Computed values

DFT (PBEsol) gives PbPt$_{10}$GeP$_{2}$ [I4/mmm] a calculated band gap of 0.00 eV.